First-principles data

| compound | symmetry | system | method | remark | result |
|---|---|---|---|---|---|
| N vacancy with added H near the Si<sub>2</sub>N<sub>2</sub>O/Si(001) interface | - | 0.2 Å deep in Si, measured from interface 1 | r²SCAN | one site in one model; shallow levels aren't counted; the defect moves or rebonds away from this site; includes a wider rearrangement of the stack | stable charge state throughout the Si band gap 0.00 e |
| amorphous SiO<sub>2</sub> capped with amorphous Hf<sub>0.5</sub>Zr<sub>0.5</sub>O<sub>2</sub> | - | O atom (bonded to 3 Zr at 2.06 to 2.16 Å; 2.2 Å from the defect's centre; 5.6 Å into the amorphous Hf0.5Zr0.5O2 from the interface) at interstitial H (charge +1; 4.6 Å into the amorphous Hf0.5Zr0.5O2 from the interface) in a stack | HSE | one small model of the interface | ground-state intrinsic atomic orbital charge q<sub>IAO</sub> of O -0.80 e |
| SiO<sub>2</sub>/4H-SiC(11-20) | - | C atom (bonded to 1 H at 1.09 Å and 3 Si at 1.85 to 1.88 Å; bonded to the added H; 2.2 Å into the 4H-SiC from the interface) at a Si vacancy with added 2 H (charge -1; spin moment 1 μB; 2.1 Å into the 4H-SiC from the interface) in a stack | HSE06 ΔSCF | atoms' shifts narrowly missed their lab check; one small model of the interface; the mean of any spin-split line | C 1s CLS vs. the same atom with the defect absent -0.63 eV |
| alpha-quartz GeO<sub>2</sub> | - | boron on the germanium site, total spin moment of 2 μB in the +1 charge state and 1 μB in the 0 charge state, with a metastable structure in the +1 charge state | DD-r2SCAN | the same atoms are lower as another defect | total mass-weighted distortion ΔQ (+1/0) 2.96 amu^½ Å; maximum displacement of any atom between the q = +1 and q = 0 geometries 0.23 Å |
| the gas-phase dissociative ionization e⁻ + HfCl4(C2H4) → HfCl4 + C2H4⁺ + 2 e⁻ | - | - | CCSD(T)//ωB97X-D3(BJ) | not checked against measurements | thermochemical threshold at 0 K 10.64 eV |
| Si(001) with an overlayer of SiO<sub>2</sub> (model 3) | - | Si vacancy with added 2 H (charge -1; spin moment 1 μB; 3.4 Å into the Si from the interface; nearest its centre are H at 1.0 Å, H at 1.0 Å and Si at 2.3 Å) in a stack | PBEsol on HSE06 geometries | atoms' shifts narrowly missed their lab check; one small model of the interface | defect-induced initial-state ΔE<sub>B</sub>(O 1s) for one atom at a distance of 4.3 Å from the defect center -0.29 eV; defect-induced initial-state ΔE<sub>B</sub>(O 1s) for one atom at a distance of 4.6 Å from the defect center -0.35 eV |
| amorphous InGaO_x (In/Ga = 1/2) | - | O atom (bonded to 2 In and 1 Ga at 1.83 to 2.14 Å), quenched, defect-free, sample ID 4 | r2SCAN with semicore states | such values missed their lab check; a learned potential made the glass | C_Q (e²qQ/h) of ¹⁷O 6.60 MHz |
| α-Al<sub>2</sub>O<sub>3</sub> | - | oxygen vacancy defect neighboring calcium on the aluminum site, q = 0, S = 1/2, approximately C1 symmetry | HSE | - | integrated spin density summed over all Al sites 0.53 electrons; integrated spin density summed over all Ca sites 0.18 electrons; integrated spin density summed over all O sites 0.29 electrons |
| Si2N2O | Cmc21 | O on N's site, net spin 0 μB at charge -1 and 1 μB at charge -2, in a metastable form at charge -2 | HISS | one charge is never the lowest (negative U); from an extrapolated curve; such barriers missed their lab check, and real ones can be far lower | ΔE<sub>b</sub> for e⁻ capture (Marcus), initial charge state -1 0.39 eV |
| clean Mo(110) | - | Pt atom (bonded to 4 C, and to 4 Mo of the surface) of intact adsorbed Pt(MeCp)Me3, adsorbed at a surface density of 0.89 × 10¹⁴ per cm² | PBEsol ΔSCF on r2SCAN+rVV10 geometries | not checked against measurements; partly dissociated, with a bond stretched by over 18%; less sure for a transition metal in a compound | core-level Pt 4f7/2 binding-energy shift (relative to Pt bonded to 8 C in gaseous Pt(MeCp)Me3, after adding the adsorbate-free surface's work function) -1.34 eV |
| hafnium zirconium oxide HfZrO<sub>4</sub> | Pc, monoclinic | oxygen divacancy, on the O site with 2 Hf + 2 Zr neighbours at a mean 2.19 Å and the O site with 2 Hf + 2 Zr neighbours at a mean 2.19 Å, net spin 0 μB at charge 0 and 1 μB at charge -1, metastable configuration at charge 0 | HSE | one charge is never the lowest (negative U) | (0/-1) acceptor level above the valence band 4.96 eV; (0/-1) acceptor level below the conduction band 0.66 eV |
| ruthenium silicide Ru<sub>2</sub>Si | Pnma, orthorhombic | free-standing (100) slab, 0.7 nm thick,, 16 atomic layers thick, Ru surface and Si subsurface layers on each side, 0.18 Å apart before relaxation | r²SCAN | this method missed its lab check on elements' work functions; magnetic here, unlike the bulk, perhaps spuriously | Φ 4.55 eV |
| amorphous In-Ga-Zn oxide (In:Ga:Zn = 10:1:1) | - | In atom (neighbours O at 2.03, 2.07, 2.14, 2.21 and 2.28 Å; nearest metal In at 3.08 Å; 2.16 Å from the defect) at an O vacancy (charge +2; the missing O was bonded to 4 In; nearest metals In at 2.1 Å, In at 2.2 Å, In at 2.5 Å, In at 2.6 Å and Zn at 3.4 Å) | LAK on r2SCAN geometries | such values missed their lab check, which had only other elements; a learned potential made the glass | ¹¹⁵In NMR quadrupolar coupling parameter C_Q -321 MHz; electric field gradient asymmetry parameter 0.67 |
| reaction MoH2(NH3)Cp2* → MoH(NH3)Cp2* + H* on Mo/N-terminated β-Mo2N(001) | - | - | harmonic transition-state theory on optB88-vdW//rev-vdW-DF2 | the same calculation in rev-vdW-DF2 missed its lab check on barriers; an adsorbate's ring lies on the surface, and has nearly left its metal; the barrier may be far too high, as the path may not begin at the reactant's lowest pose | log10 of the forward rate coefficient in s⁻¹ at 200 °C 6.1; log10 of the forward rate coefficient in s⁻¹ at 300 °C 7.6; log10 of the forward rate coefficient in s⁻¹ at 400 °C 8.6; log10 of the reverse rate coefficient in s⁻¹ per surface site at 300 °C, for unit coverages of the reacting species 8.7 |
| wz-Al<sub>0.75</sub>Sc<sub>0.25</sub>N:Zn,Hf with 4.17% Zn and 4.17% Hf as percentages of all cation sites | - | stress-free, single Al<sub>32</sub>Sc<sub>12</sub>Hf<sub>2</sub>Zn<sub>2</sub>N<sub>48</sub> special quasirandom structure, lowest-barrier path found without constraints for polarization reversal in 48 formula units | r²SCAN | not checked against measurements | polarization switching barrier 66.4 meV per formula unit |
| a 2-atom Sb cluster on bare CoSi2(111), ending in a Si-Co-Si trilayer | - | lowest heaped or upright form | r2SCAN+rVV10 | - | minimum Sb-Sb interatomic distance in the cluster 2.52 Å; distance to the nearest surface Co atom 2.44 Å; cluster net charge from Bader analysis 0.13 e; Hirshfeld-partitioned net spin moment on the supported cluster 0.0 μ_B; E<sub>adh</sub> (vs. isolated cluster at its as-adsorbed geometry, positive if bound) 1.76 eV |
| one S atom on free-standing monolayer h-BN with a six-atom hole (one ring) whose 6 rim atoms each carry one H | - | - | transition-state theory on r2SCAN+rVV10 | not checked against measurements; bonds of the sheet break open; the atom probably desorbs more easily than it passes; rough, by a factor of ten or more; no tunnelling | log₁₀ of the rate in s⁻¹ of crossing the membrane's permeation barrier from the landing site (T = 25 °C) -22.6; decadic log of the Arrhenius prefactor (s⁻¹) for penetration from where it lands at 25 °C 12.3; log₁₀ of the rate in s⁻¹ of crossing the membrane's permeation barrier from the landing site (T = 400 °C) -3.1; decadic log of the Arrhenius prefactor (s⁻¹) for penetration from where it lands at 400 °C 12.3 |
| Si(100)-2×1 with the dangling bond of every dimer atom saturated by one F | - | etch step (*Si)2(*SiF)SiF → the surface without it + SiF2(g) (SiF2 leaving, with its neighbour's F; doped with P; P in place of a subsurface Si, two bonds from the site), 1.18 nm² supercell | r2SCAN+rVV10 | this method missed its lab check on desorption; for the first to leave a perfect terrace; for very heavy doping, and the dopant's effect is uncertain by about 0.1 eV | desorption energy E<sub>des</sub> of the volatile product 0.49 eV |
| non-crystalline Al<sub>2</sub>SiO<sub>5</sub> | - | one Ne atom, at one cell's bottleneck, in a ring of 4 Al, 2 Si and 6 O atoms, centred 1.43 Å from the nearest atom of the undisturbed glass, closest contact Ne to O 2.23 Å | r2SCAN+rVV10 | not checked against measurements; a learned potential made the glass; counted from a lower form of the glass | E<sub>a</sub> for diffusion (highest transition state on the easiest route through the glass vs. the most stable site) 1.86 eV |
| amorphous GaZnO_x (Ga/Zn = 1/2) | - | O atom (bonded to 1 Ga and 2 Zn at 1.80 to 1.97 Å), quenched, defect-free, sample ID 7 | LAK on r2SCAN geometries | such values missed their lab check; a learned potential made the glass | C_Q (e²qQ/h) of ¹⁷O 3.84 MHz |
| baddeleyite (ZrO<sub>2</sub>) | - | germanium on the zirconium site neighboring gallium on the zirconium site, net charge -3 e | r²SCAN | such values missed their lab check, which had only other elements | initial-state ΔBE(Zr 3d) vs. defect-free crystal (single atom at r = 2.8 Å from defect center) -0.54 eV; initial-state ΔBE(Zr 3d) vs. defect-free crystal (single atom at r = 3.1 Å from defect center) -0.67 eV; initial-state ΔBE(Zr 3d) vs. defect-free crystal (single atom at r = 4.0 Å from defect center) -0.66 eV |
| In-Ga-Zn oxide (amorphous, 1:1:2 metal atomic ratio) | - | Zn atom (neighbours O at 1.94, 1.96 and 1.98 Å; nearest metal Zn at 2.64 Å; 1.86 Å from the defect) with the most spin in its sphere at an O vacancy with one H 2.1 Å away (charge 0; as H on metal; the missing O was bonded to 1 In, 1 Ga and 2 Zn; the metals nearest to the vacant site are Zn at 1.6 Å, Zn at 1.9 Å, In at 2.2 Å, Ga at 3.0 Å and Ga at 3.5 Å) | HSE06 on r2SCAN geometries | not checked against measurements; a learned potential made the glass; it may ionize in a larger cell; the isotropic part lacks core polarization; this form is never the stable one in HSE06 | isotropic part of the ⁶⁷Zn hyperfine interaction 261 MHz; zinc-67 principal hyperfine parameter A of smallest magnitude 250 MHz; intermediate-magnitude ⁶⁷Zn A-tensor principal component 251 MHz; ⁶⁷Zn HFC tensor principal value of greatest magnitude 283 MHz |
| 4H-SiC | - | vanadium on the silicon site neighboring fluorine on the carbon site, lowest-energy structure taken separately for each charge | r²SCAN | not checked against measurements | lowest principal value of the force dipole tensor at defect charge q = -1, Fermi level at the top of the valence band (positive when it dilates the crystal) -1.5 eV; median eigenvalue of P<sub>ij</sub> for q = -1 and E<sub>F</sub> = E<sub>v</sub> (positive = lattice expansion) 6.4 eV; largest principal value of the elastic dipole tensor in charge state -1 with the Fermi level at the VBM (positive for lattice expansion) 36.6 eV |
| clean Ta(110) | - | surface Ta atom (bonded to H and 10 Ta, and to C of the adsorbate; level with the adsorbate-free surface's top heavy atom; one of 2 alike) beside intact adsorbed aniline, adsorbed at a surface density of 0.81 × 10¹⁴ per cm² | r2SCAN+rVV10 | - | bonded Ta–H distance 2.30 Å; lower end of the Ta–Ta bond-length range 2.74 Å; upper end of the Ta–Ta bond-length range 3.33 Å; d(Ta–C_ads) 2.52 Å |